Computed values

Crystal  Space group  System  experiment  Functional  Remark  Result
Co3Au intermetallic  Pm-3m  -  -  GGA-PBEsol  without LO-TO splitting  ω_max(Γ) 238 cm^-1
zinc-blende AlP  F-43m  (110) surface, 9.7 Å film  -  PBE+D3(BJ)  -  CBM depth below vacuum 4.72 eV
CeRhAs (cerium rhodium arsenide)  Pnma  (010)-oriented surface, thickness t = 8.6 Å  -  PET-OMat-S+D3(BJ) (machine-learned potential)  -  surface energy 1.66 J m-2
WNb3 intermetallic  Pmmm  -0.8% biaxial strain in the (100) plane ({110} of the parent cubic lattice)  -  WC  -  DOS near E_F (about ±0.4 eV) 0.974 states/eV per atom
TaNbO5 (tantalum niobium oxide)  P2/m  N_O center (next to 2 Nb), 1-in-20 replacement  -  GGA-PBE  -  substitutional energy 4.63 eV
simple cubic Ge  Pm-3m  (001) surface, 16.3 Å film  -  LDA  -  DOS near E_F (about ±0.2 eV) 0.450 states/eV per atom
TaVN2 (tantalum vanadium nitride)  P-6m2  -  -  SevenNet-0 (machine-learned potential)  -  compression modulus 365 GPa
tetragonal lanthanum dicarbide  -  (001)-oriented surface, thickness t = 9.8 Å  -  LDA  -  workfunction 4.44 eV
In3Se2S  Cm  nanosheet, 1L nanosheet  -  optB88-vdW  -  CBM depth below vacuum 4.74 eV
beta-germanium nitride  -  (0001)-oriented surface, thickness t = 7.7 Å  -  PBE0@PBE  -  calculated E_g^dir 2.799 eV
SrZn2As2 (strontium zinc arsenide)  P-3m1  (11-20)-oriented surface, thickness t = 8.5 Å  -  HSE  -  ionization potential (IP) 4.26 eV
WAl12 intermetallic  Im-3  Mo_W center, 1-in-4 replacement  -  GGA-PBEsol  -  DOS near E_F (about ±0.4 eV) 0.335 states/eV per atom
CaMgTe2 (calcium magnesium telluride)  P3m1  -  -  GGA-PBEsol  -  CBM effective mass 0.21 mₑ
hercynite (iron aluminate)  -  Bi_Fe center, 1-in-4 replacement  -  GGA-PBEsol  doubtful  DOS near E_F (about ±0.4 eV) 0.336 states/eV per atom; electron spin polarization in an energy window around E_F -38.71 %
L12 Fe3Ni  Pm-3m  -  -  GGA-PBE  -  magnetic moment per atom 1.49 μ_B/atom
TiSnS3Se  P3m1  neutral S vacancy (site 2 of 3), 24-atom cell  -  r²SCAN  -  total spin magnetic moment of the cell 2 μ_B; highest spin moment of any atom 0.561 μ_B
cubic aluminum nitride  F-43m  (110)-oriented surface, thickness t = 9.3 Å  AlN (P63mc): electron affinity 1.9 eV  GGA-PBE  -  CBM depth below vacuum 3.09 eV
Co4NiSi10 (cobalt nickel silicide)  P-1  Ir_Co center (site 2 of 2), 1-in-8 replacement  -  GGA-PBE  -  DOS near E_F (about ±0.4 eV) 0.296 states/eV per atom
corundum-type indium oxide  R-3c  (0001)-oriented surface, thickness t = 4.9 Å  bulk In2O3 (corundum type, R-3c): band gap 3.0 eV (approximate)  PBE+D3(BJ)  -  calculated energy gap 1.17 eV
barium monosilicide  -  (100)-oriented film, ~8 Å thick  -  GGA-PBE  -  a 4.149 Å; b 12.12 Å; mean nearest-neighbour distance 2.917 Å; thickness between the outermost atoms 4.861 Å
LiRh2As (lithium rhodium arsenide)  Fm-3m  (110)-oriented surface, thickness t = 10.3 Å  -  GGA-PBEsol  -  surface energy 1.16 J m-2
indium  I4/mmm  (100)-oriented surface, thickness t = 10.1 Å  -  GGA-PBEsol  doubtful  DOS near E_F (about ±0.2 eV) 0.558 states/eV per atom
Ag2CuSn intermetallic  P2_1/m  (010)-oriented surface, thickness t = 9.1 Å  -  GGA-PBEsol  -  mean nearest-neighbour distance 2.716 Å; slab thickness between the outermost nuclei 7.094 Å; shortest interatomic distance 2.639 Å
Si2CGe  P-4m2  neutral C vacancy, 32-atom cell  -  GGA-PBE  -  DOS near E_F (about ±0.4 eV) 0.286 states/eV per atom